Computed values

| crystal | theory | remark | activation enthalpy at 298 K relative to the separated reactants on the singlet surface [kJ/mol] |
|---|---|---|---|
| gas-phase addition WO2Cl2 + SiH3N(CH3)2 → WO(N(CH3)2)(SiH3O)Cl2 | r2SCAN-D4//ωB97X-D3(BJ) | not checked against measurements | -18.6 |